First-principles data

[HSE06+D3(BJ)//r²SCAN+rVV10] single Ru adatom on Si(100)-(2×1), with one NH2 and one H on each dimer, and every NH2 on the same side of the row, with any surface reaction taken into account (remark: the same calculation in r2SCAN+rVV10 missed its lab check; may include a change of the surface itself; an atom lies within the surface; it reacts with the surface, and a lower structure may well be missing): single-atom adsorption strength relative to the gas-phase atom (higher = more strongly bound) = 4.44 eV
[HSE06+D3(BJ)//r²SCAN+rVV10] one Ta adatom on the clean monoclinic HfO2(-111) surface, unreacted with the surface (remark: the same calculation in r2SCAN+rVV10 missed its lab check; rests on an intact structure that is metastable against reacting with the surface): single-atom adsorption strength relative to the gas-phase atom (higher = more strongly bound) = 3.37 eV
[r²SCAN+rVV10] isolated Co atom adsorbed on the bare Ta termination of θ-TaN(0001), unreacted with the surface (remark: this method missed its lab check; the program warned about an electronic state; the slab's magnetism may be an artefact): single-atom adsorption strength relative to the gas-phase atom (higher = more strongly bound) = 4.79 eV
[rev-vdW-DF2] single Ni adatom on α-cristobalite SiO2(101) with 4.9 single silanols per nm², unreacted with the surface (remark: the same calculation in r2SCAN+rVV10 missed its lab check; the program warned about an electronic state): single-atom adsorption strength relative to the gas-phase atom (higher = more strongly bound) = 1.50 eV